Calculations on the reaction Hacac → acac* + H* (by O-H scission, opening one of the surface's Si-N bonds; Hacac = acetylacetone (enol)) on amorphous Si3N4 with 4.3 NH2 and 4.3 NH per nm² (1.16 nm² cell, gas at 10 Pa) with transition-state theory on HSE06-D3(BJ)//r2SCAN+rVV10 (remark: r2SCAN+rVV10 missed its lab check on sticking probabilities; its edge-sharing tetrahedra may be unusually reactive; one patch of a glass that a learned potential made; the slab has a lower form; with estimated vibrations) yield a log k (base 10, k in s⁻¹) for the surface reaction from the adsorbed state at 250 °C of 7.2.

Calculations on the reaction RuO4 → RuO3* + O* at a full inhibitor layer of benzenethiol (bound by PhSH → C6H5S* + ½ H2; 5.4 per nm²) on clean Cu(111) (A = 1.48 nm², P = 10 Pa) with transition-state theory on rev-vdW-DF2//r2SCAN+rVV10 (remark: not checked against measurements; from a constrained structure, not a true saddle; the adsorbed precursor is ionized, so this holds only at about one per cell; the top may be a constrained point on the way into the layer; with estimated vibrations) yield a log k (base 10, k in s⁻¹) for the surface reaction from the adsorbed state at 250 °C of -25.7.

With transition-state theory on HSE06-D3(BJ)//r2SCAN+rVV10, we obtain for the reaction Hf(NMe2)4 → Hf(NMe2)3* + NMe2* (Hf(NMe2)4 = tetrakis(dimethylamido)hafnium) on amorphous HfO2 with 6.7 OH per nm² (1.19 nm² cell, gas at 10 Pa) (remark: r2SCAN+rVV10 missed its lab check on sticking probabilities; includes a rearrangement of the surface; one patch of a glass that a learned potential made; with estimated vibrations) a log k (base 10, k in s⁻¹) for the surface reaction from the adsorbed state at 250 °C of 11.9.

Calculations on the reaction O-H* + Si(nBu)(OH)3 → O-Si(nBu)(OH)2* + H2O (Si(nBu)(OH)3 = butyltrihydroxysilane) on a-Al$_2$O$_3$ slab with 7.2 surface OH per nm² (A = 1.11 nm², P = 10 Pa) with transition-state theory on optB88-vdW//r2SCAN+rVV10 (remark: r2SCAN+rVV10 missed its lab check on sticking probabilities; a lower path may exist; one patch of a glass that a learned potential made; the saddle covers only part of the step; the slab has a lower form; with estimated vibrations) yield a log k (base 10, k in s⁻¹) for the surface reaction from the adsorbed state at 250 °C of 0.9.

Calculations on the reaction [C2F3O2]* + MoO2Cl2 → Cl* + [C2F3O2]MoO2Cl at a full inhibitor layer of CF3COOH (bound by CF3COOH + OH* → C2O2F3* + H2O; 3.4 per nm²), less one molecule per cell, on a-SiO$_2$ slab with 4.1 surface OH per nm² (A = 1.45 nm², P = 10 Pa) with transition-state theory on HSE06-D3(BJ)//r2SCAN+rVV10 (remark: not checked against measurements; an unconfirmed saddle; one patch of a glass that a learned potential made; the slab has a lower form; with estimated vibrations) yield a log k (base 10, k in s⁻¹) for the surface reaction from the adsorbed state at 400 °C of -0.3.

With transition-state theory on optB88-vdW//r2SCAN+rVV10, we obtain for the reaction Hf(NMe2)4 → Hf(NMe2)3* + NMe2* (Hf(NMe2)4 = tetrakis(dimethylamido)hafnium) at a full inhibitor layer of 3-hexyne (bound by hexyne → C6H9* + ½ H2; 3.4 per nm²) on clean W(110) (A = 1.48 nm², P = 10 Pa) (remark: not checked against measurements; from a constrained structure, not a true saddle; with estimated vibrations) a log k (base 10, k in s⁻¹) for the surface reaction from the adsorbed state at 250 °C of -27.7.

Calculations on the reaction RuCp2 → C10H9Ru* + H* (by C-H scission; RuCp2 = bis(cyclopentadienyl)ruthenium) at a full inhibitor layer of (dimethylamino)trimethylsilane (bound by SiMe3(NMe2) → SiC5H14N* + ½ H2; 1.9 per nm²) on clean Ru(0001) (A = 1.57 nm², P = 10 Pa) with transition-state theory on rev-vdW-DF2//r2SCAN+rVV10 (remark: not checked against measurements; an unconfirmed saddle; the inhibitors move aside, over an unknown barrier; with estimated vibrations) yield a log k (base 10, k in s⁻¹) for the surface reaction from the adsorbed state at 250 °C of 10.3, a log10 of the back-reaction rate constant in s⁻¹ at 250 °C of 5.4 and a log10 of the reactive sticking coefficient at 250 °C of -2.5.

With transition-state theory on rev-vdW-DF2//r2SCAN+rVV10, we obtain for the reaction Mo(NMe2)4 → Mo(NMe2)3* + NMe2* (Mo(NMe2)4 = tetrakis(dimethylamido)molybdenum) on clean Co(0001) (A = 0.84 nm², P = 10 Pa) (remark: this method missed its lab check on sticking probabilities; crowded by its periodic images) a log k (base 10, k in s⁻¹) for the surface reaction from the adsorbed state at 250 °C of 9.6.

With transition-state theory on rev-vdW-DF2//r2SCAN+rVV10, we obtain for the reaction Mo(cht)(CO)3 → C10H7MoO3* + H* (by C-H scission, on the surface's metal atoms; Mo(cht)(CO)3 = tricarbonyl(cycloheptatriene)molybdenum) on bare (100) face of TiN (A = 1.16 nm², P = 10 Pa) (remark: this method missed its lab check on sticking probabilities; the adsorbed molecule has a nearly broken bond; with estimated vibrations) a log k (base 10, k in s⁻¹) for the surface reaction from the adsorbed state at 250 °C of -3.4.

Calculations on the reaction Si-H* + Hf(NMe2)4 → Si-NMe2* + HfH(NMe2)3 (Hf(NMe2)4 = tetrakis(dimethylamido)hafnium) on H/4H-SiC(0001) (one H on every first-layer Si) (A = 0.98 nm², P = 10 Pa) with transition-state theory on ωB97M-V//r2SCAN+rVV10 (remark: r2SCAN+rVV10 missed its lab check on sticking probabilities; on the hexagonally stacked one of this polytype's two terraces; with estimated vibrations) yield a log k (base 10, k in s⁻¹) for the surface reaction from the adsorbed state at 250 °C of -9.1.

With transition-state theory on optB88-vdW//r2SCAN+rVV10, we obtain for the reaction O-H* + CoCp(CO)2 → O-Co(CO)2* + CpH (CoCp(CO)2 = dicarbonyl(cyclopentadienyl)cobalt) on Cu$_2$O(100) with 5.6 bridging OH per 100 Å² (model for the native oxide on copper) (A = 1.43 nm², P = 10 Pa) (remark: r2SCAN+rVV10 missed its lab check on sticking probabilities; its electronic state is in doubt; with estimated vibrations) a log k (base 10, k in s⁻¹) for the surface reaction from the adsorbed state at 250 °C of -1.7.

With transition-state theory on ωB97M-V//r2SCAN+rVV10, we obtain for the reaction GeH4 → GeH3* + H* (opening one of the surface's Si-Si bonds) on Si(100)-(2×1):Cl with one Cl per dimer atom (A = 1.18 nm², P = 10 Pa) (remark: r2SCAN+rVV10 missed its lab check on sticking probabilities; an approximate top, which may be no true saddle) a log k (base 10, k in s⁻¹) for the surface reaction from the adsorbed state at 250 °C of -11.0.